DFT results

orthorhombic Pt$_2$W (Immm) (+3% biaxial strain in the (001) plane) was studied in PBEsol+SOC, where its density of states within about 0.2 eV of the Fermi level equals 0.582 states/eV per atom and its mean Fermi velocity equals 5.029 10⁵ m/s.
Within PET-OMat-S (machine-learned potential), rhombohedral NiVLa$_2$O$_6$ (R-3) (remark: not the ground state) is found to have a volume of 12 Å³/atom.
trigonal Al$_4$Cu$_2$PtIr (P3m1) was studied in hybrid DFT (HSE06), where its density of states within about 0.2 eV of the Fermi level equals 0.233 states/eV per atom.
Within vdW-DF2, tetragonal BSi$_2$Sb (I-42d) is found to have an energy of formation of 0.2 eV/atom.
Within DFT (PBEsol), triclinic SnCdAgCuSSe$_3$ (P1) is found to have a transverse speed of sound in a polycrystal of 1.781 km/s and an elastic Debye temperature of 205.3 K.
Within PET-OMat-S (machine-learned potential), Co4N (Pm-3m) (+1% uniaxial strain along [111]) is found to have a lowest optical phonon at the zone centre (negative if imaginary) of 104.2 cm⁻¹.
Mg4Cd2TeSe5 (P1) (-2% uniaxial strain along [001]) was studied in MACE-MPA-0 (machine-learned potential), where its volume equals 29 Å³/atom.
monoclinic Ga$_3$InP$_2$Sb$_2$ (Pm) was studied in DFT (r2SCAN), where its lowest optical phonon at the zone centre (negative if imaginary) equals 24.11 cm⁻¹.
monoclinic BiCsN (C2/m) (+1% biaxial strain in the (010) plane) was studied in hybrid DFT (HSE06) (remark: doubtful: it relaxed to a cell whose proportions differ from the given one's by over 8%), where its volume equals 43 Å³/atom.
Rh2O3(II)-type Ga$_2$O$_3$ (+2% biaxial strain in the (100) plane) was studied in hybrid DFT (HSE06), where its calculated smallest direct gap equals 4.093 eV. In experiments on unstrained Ga2O3 (β, C2/m), the smallest direct gap is 4.9 eV (ARPES).
Within DFT (r2SCAN), monoclinic Tl$_2$KRbBr$_3$Cl (Pm) is found to have a volume of 37 Å³/atom.
Within DFT (r2SCAN), triclinic GaLuZnSe$_2$STe (P1) is found to have a hole mass (harmonic mean over directions) of 0.496 m_e, a shear modulus (Hill average) of 13.25 GPa, a Young's modulus (Hill average) of 34.91 GPa, a Poisson's ratio (Hill average) of 0.317 and a longitudinal speed of sound in a polycrystal of 3.012 km/s.